crystal, space group, system, theory, remark, smallest-magnitude principal value of the ⁸⁷Sr hyperfine tensor [MHz], ⁸⁷Sr A-tensor principal component (second largest in magnitude) [MHz], strontium-87 hyperfine tensor eigenvalue with the largest absolute value [MHz]
monoclinic ZrO2, P21/c, "Sr on Zr's site, charge -1, spin 1/2, about C1 symmetry, nucleus: Sr with 7 O at 2.29 to 2.49 Å, part of the defect, 2.38 Å from the atom with the most spin", DFT-HSE06, this charge is never the stable one; the isotropic part lacks core polarization, -11.4, -11.5, -27.2